{"formula": "4H-carborundum", "case": "vanadium replacing Si next to Ga replacing Si, energetically preferred configuration in each charge state", "xc": "hybrid DFT (HSE06)", "remark": "not checked against measurements", "ΔEf (q = 0) at a hydrostatic volume change ΔV/V0 = -1.5% [meV]": 134, "ΔEf (q = 0) at a hydrostatic volume change ΔV/V0 = +1.5% [meV]": -131, "formation enthalpy change of the defect in charge state 0 with -2% equibiaxial strain in the (001) plane [meV]": 380, "formation enthalpy change of the defect in charge state 0 with +2% equibiaxial strain in the (001) plane [meV]": -404, "ΔE_form (-1% strain, uniaxial stress ∥ [100], q = 0, most stable orientation) [meV]": 70, "ΔE_form (+1% strain, uniaxial stress ∥ [100], q = 0, most stable orientation) [meV]": -88}
{"formula": "zinc-blende AlAs", "sg": "F-43m", "case": "O on As's site next to Si on Al's site, in its lowest form at each charge", "xc": "hybrid DFT (HSE06)", "remark": "not checked against measurements", "formation energy relative to the unstrained crystal at -1.5% hydrostatic volume strain, charge +1, Fermi energy at the valence band edge [meV]": -175, "formation energy relative to the unstrained crystal at +1.5% hydrostatic volume strain, charge +1, Fermi energy at the valence band edge [meV]": 165, "change in defect formation energy at -2% biaxial strain in the (001) plane, most favorable orientation, charge state +1, Fermi level at the VBM [meV]": -191, "change in defect formation energy at +2% biaxial strain in the (001) plane, most favorable orientation, charge state +1, Fermi level at the VBM [meV]": 340, "change in defect formation energy at -1% strain under uniaxial stress along [110] for charge state +1, most favorable orientation, Fermi level at the VBM [meV]": -59, "change in defect formation energy at +1% strain under uniaxial stress along [110] for charge state +1, most favorable orientation, Fermi level at the VBM [meV]": 24}
{"formula": "wurtzite gallium mononitride", "sg": "#186", "case": "Fe_Ga–As_N complex, energetically preferred configuration in each charge state", "xc": "hybrid DFT (HSE06)", "remark": "not checked against measurements", "ΔEf (q = 0) at a hydrostatic volume change ΔV/V0 = -1.5% [meV]": 328, "ΔEf (q = 0) at a hydrostatic volume change ΔV/V0 = +1.5% [meV]": -320, "formation enthalpy change of the defect in charge state 0 with -2% equibiaxial strain in the (001) plane [meV]": 714, "formation enthalpy change of the defect in charge state 0 with +2% equibiaxial strain in the (001) plane [meV]": -699, "ΔE_form (-1% strain, uniaxial stress ∥ [100], q = 0, most stable orientation) [meV]": 119, "ΔE_form (+1% strain, uniaxial stress ∥ [100], q = 0, most stable orientation) [meV]": -122}
{"formula": "monoclinic ZrO2", "sg": "P21/c", "case": "Ga on Zr's site next to Nb on Zr's site, in its lowest form at each charge", "xc": "hybrid DFT (HSE06)", "remark": "the pair may not be bound; the supercell may bias an open shell's anisotropy; not checked against measurements", "formation energy relative to the unstrained crystal at -1.5% hydrostatic volume strain, charge -2, Fermi energy at the valence band edge [meV]": -6, "formation energy relative to the unstrained crystal at +1.5% hydrostatic volume strain, charge -2, Fermi energy at the valence band edge [meV]": 41, "formation energy at -2% (001) biaxial strain relative to the unstrained crystal, charge state -2, Fermi level at the valence band maximum [meV]": -11, "formation energy at +2% (001) biaxial strain relative to the unstrained crystal, charge state -2, Fermi level at the valence band maximum [meV]": 16, "formation energy change ΔE_form at the VBM for defect charge -2 (uniaxial stress ∥ [100], -1% strain) [meV]": 60, "formation energy change ΔE_form at the VBM for defect charge -2 (uniaxial stress ∥ [100], +1% strain) [meV]": -54}
{"formula": "diamond cubic Si", "sg": "Fd-3m", "case": "As on Si's site next to Pt on Si's site, in its lowest form at each charge", "xc": "hybrid DFT (HSE06)", "remark": "the spin is unsure", "formation energy relative to the unstrained crystal at -1.5% hydrostatic volume strain, charge -1, Fermi energy at the valence band edge [meV]": 2, "formation energy relative to the unstrained crystal at +1.5% hydrostatic volume strain, charge -1, Fermi energy at the valence band edge [meV]": -4, "change in defect formation energy at +2% biaxial strain in the (001) plane, most favorable orientation, charge state -1, Fermi level at the VBM [meV]": -427, "change in defect formation energy at +1% strain under uniaxial stress along [110] for charge state -1, most favorable orientation, Fermi level at the VBM [meV]": -106}
{"formula": "beta-Ga2O3", "sg": "C2/m", "case": "Ca on Ga's site next to Cl on O's site, in its lowest form at each charge", "xc": "hybrid DFT (HSE06)", "remark": "the supercell may bias an open shell's anisotropy; not checked against measurements", "formation energy relative to the unstrained crystal at -1.5% hydrostatic volume strain, charge +1, Fermi energy at the valence band edge [meV]": 396, "formation energy relative to the unstrained crystal at +1.5% hydrostatic volume strain, charge +1, Fermi energy at the valence band edge [meV]": -390, "formation energy at -2% (001) biaxial strain relative to the unstrained crystal, charge state +1, Fermi level at the valence band maximum [meV]": 624, "formation energy at +2% (001) biaxial strain relative to the unstrained crystal, charge state +1, Fermi level at the valence band maximum [meV]": -534, "formation energy change ΔE_form at the VBM for defect charge +1 (uniaxial stress ∥ [100], -1% strain) [meV]": 62, "formation energy change ΔE_form at the VBM for defect charge +1 (uniaxial stress ∥ [100], +1% strain) [meV]": -61}
{"formula": "zinc telluride (ZnTe)", "sg": "#216", "case": "point defect Ni_Zn, energetically preferred configuration in each charge state", "xc": "hybrid DFT (HSE06)", "remark": "not checked against measurements", "formation energy relative to the unstrained crystal at -1.5% hydrostatic volume strain, charge -1, Fermi energy at the valence band edge [meV]": -38, "formation energy relative to the unstrained crystal at +1.5% hydrostatic volume strain, charge -1, Fermi energy at the valence band edge [meV]": 35, "change in defect formation energy at -2% biaxial strain in the (001) plane, most favorable orientation, charge state -1, Fermi level at the VBM [meV]": -112, "change in defect formation energy at +2% biaxial strain in the (001) plane, most favorable orientation, charge state -1, Fermi level at the VBM [meV]": -70, "change in defect formation energy at -1% strain under uniaxial stress along [110] for charge state -1, most favorable orientation, Fermi level at the VBM [meV]": -66, "change in defect formation energy at +1% strain under uniaxial stress along [110] for charge state -1, most favorable orientation, Fermi level at the VBM [meV]": -20}
{"formula": "beta-trisilicon tetranitride", "case": "C_Si–Al_Si complex, energetically preferred configuration in each charge state", "xc": "hybrid DFT (HSE06)", "remark": "the pair may not be bound; the supercell may bias an open shell's anisotropy; not checked against measurements", "formation energy relative to the unstrained crystal at -1.5% hydrostatic volume strain, charge -2, Fermi energy at the valence band edge [meV]": 25, "formation energy relative to the unstrained crystal at +1.5% hydrostatic volume strain, charge -2, Fermi energy at the valence band edge [meV]": -36, "formation energy at -2% (001) biaxial strain relative to the unstrained crystal, charge state -2, Fermi level at the valence band maximum [meV]": -317, "formation energy at +2% (001) biaxial strain relative to the unstrained crystal, charge state -2, Fermi level at the valence band maximum [meV]": 203, "change in defect formation energy at -1% strain under uniaxial stress along [100] for charge state -2, most favorable orientation, Fermi level at the VBM [meV]": -83, "change in defect formation energy at +1% strain under uniaxial stress along [100] for charge state -2, most favorable orientation, Fermi level at the VBM [meV]": -5}